DFT results

Ga2NAs [P3m1]
functional: rSCAN
remark: doubtful: the cell isn't fully relaxed
average volume per atom: 16.7 A^3/atom

MnCaF6 [R-3], uniaxial strain ∥ [0001]: -4.5%
functional: DFT-r2SCAN
remark: doubtful: two programs disagree under PBEsol
average volume per atom: 14.1 A^3/atom

CaCuZn [Imma]
functional: DFT-r2SCAN
average volume per atom: 18.3 A^3/atom

Al3In2CuY3 [P-62m]
functional: DFT (LDA)
average volume per atom: 20.5 A^3/atom

D022 niobium trialuminide, -2.4% biaxial strain parallel to (110)
functional: DFT-HSE06
average volume per atom: 15.1 A^3/atom

IrTa7 [Pm-3]
functional: DFT (LDA)
average volume per atom: 16.9 A^3/atom

MgHgSiGeAs4 [I-4]
functional: DFT-r2SCAN
average volume per atom: 24.3 A^3/atom

Ni2Nb [Immm], +2.4% biaxial strain parallel to (001)
functional: vdW-DF-cx
average volume per atom: 13.0 A^3/atom